At the RPBE//rev-vdW-DF2 level, the surface reaction CH2C(CH2)CH2O_ads → CH2C(CH)CH2O_ads + H_ads on single-crystal Ru(10-15) (remark: not checked against measurements) shows a Δ_rE for separately adsorbed species of 0.31 eV.